Calculated properties

Calculations on orthorhombic lithium vanadium fluoride LiVF₃ (space group Fddd) with the learned potential PET-OMATPES yield an energy of the lowest-lying other structure found minus that of the crystal (machine-learning interatomic potential at its own optimised geometries) of -31 meV per atom.
Calculations on orthorhombic intermetallic NbPtAl (space group Pnma) with the learned potential PET-MAD yield an energy of the lowest-lying other structure found minus that of the crystal (machine-learning interatomic potential at its own optimised geometries) of -24 meV per atom.
With the learned potential PET-OMATPES, we obtain for trigonal cobalt platinum phosphide Co₄PtP (space group P3m1) an energy of the lowest-lying other structure found minus that of the crystal (machine-learning interatomic potential at its own optimised geometries) of -91 meV per atom.
With the learned potential PET-MAD, we obtain for tetragonal yttrium rhodium platinum silicide YRhPtSi₂ (space group P4/nmm) an energy of the lowest-lying other structure found minus that of the crystal (machine-learning interatomic potential at its own optimised geometries) of 25 meV per atom.
Calculations on tetragonal intermetallic TiTaRe (space group I4mm) with the learned potential PET-MAD yield an energy of the lowest-lying other structure found minus that of the crystal (machine-learning interatomic potential at its own optimised geometries) of -10 meV per atom.
With the learned potential PET-MAD, we obtain for trigonal lutetium yttrium phosphide LuY₂P₃ (space group P-3m1) an energy of the lowest-lying other structure found minus that of the crystal (machine-learning interatomic potential at its own optimised geometries) of 3 meV per atom.
Calculations on U3P3S (space group R3c) with the learned potential PET-OMATPES yield an energy of the lowest-lying other structure found minus that of the crystal (machine-learning interatomic potential at its own optimised geometries) of 85 meV per atom.
With the learned potential PET-MAD, we obtain for trigonal lutetium gold telluride LuAuTe₂ (space group P3m1) an energy of the lowest-lying other structure found minus that of the crystal (machine-learning interatomic potential at its own optimised geometries) of -82 meV per atom.
With the learned potential PET-MAD, we obtain for triclinic TaXeF₇ (space group P1) an energy of the lowest-lying other structure found minus that of the crystal (machine-learning interatomic potential at its own optimised geometries) of -1 meV per atom.
With the learned potential PET-OMATPES, we obtain for half-Heusler TiIrSn an energy of the lowest-lying other structure found minus that of the crystal (machine-learning interatomic potential at its own optimised geometries) of 37 meV per atom.
With the learned potential PET-MAD, we obtain for monoclinic (POCl₃)(Cl₂) (space group P2₁/m) an energy of the lowest-lying other structure found minus that of the crystal (machine-learning interatomic potential at its own optimised geometries) of 4 meV per atom.
Calculations on UWCN (space group Pnma) with the learned potential PET-OMATPES yield an energy of the lowest-lying other structure found minus that of the crystal (machine-learning interatomic potential at its own optimised geometries) of 84 meV per atom.